Computed values

Formula	Symmetry	Case	Theory	Remark	Result	measured
monoclinic Ba$_{9}$Te$_{2}$Se	C2/m	-	BEEF-vdW	-	ΔE$_{f}$ -0.85 eV atom⁻¹	-
tetragonal Hg$_{2}$SnSiP$_{4}$	I$\bar{4}$	-	PET-OMat-S (machine-learned potential)	without LO-TO splitting	highest optical phonon frequency at Γ 426 cm-1	-
monoclinic CsCl$_{2}$	C2/m	on the lattice of CsBr2	DD-r²SCANH	-	calculated E$_{g}$ (direct) 5.879 eV	-
InAl2N3	P-3m1	at 12 GPa	PET-MAD-S 1.6 (machine-learned potential)	-	mean atomic volume 9.2 A^3/atom	-
rhombohedral Ge$_{2}$Sb$_{2}$S$_{2}$Te$_{3}$	R3m	-	HSE06	-	calculated E$_{gap}$ 0.64 eV	-
monoclinic C$_{2}$H$_{3}$AuClN	P2$_{1}$/m	-	rVV10	-	lowest ω$_{opt}$(Γ) (< 0 if imaginary) 24.00 cm-1	-
stannite-type Cu$_{2}$CdSiTe$_{4}$	-	-	PBEsol	-	ΔE$_{f}$ -0.14 eV atom⁻¹	-
orthorhombic K$_{2}$LiI$_{2}$Br	Immm	-	HSE12	-	calculated E$_{g}$ (direct) 5.350 eV	-
rhombohedral BaSrNBr	R3m	-	vdW-DF	-	electron effective mass 0.29 m_e	-
Mo2SSe2Te	P3m1	-	LDA (VWN)	-	density of states within about 0.2 eV of the Fermi energy 0.431 states/eV per atom	-
alpha-B	R-3m	+0.75% uniaxial strain along [11-20]	PBEsol	-	lowest ω$_{opt}$(Γ) (< 0 if imaginary) 488.7 cm-1; average electronic part of the relative permittivity 9.506; isotropically averaged refractive index n(λ → ∞) 3.083	unstrained B (beta-rhombohedral, R-3m): electronic permittivity = 8.4 (polycrystal, short-wavelength side of the 21 um absorption band); unstrained B (β-B, R-3m): refractive index = 3.2 (at 1000 nm)
cubic VRuAuZn	F$\bar{4}$3m	-	optB88-vdW	-	net spin moment 0.36 μB/atom	-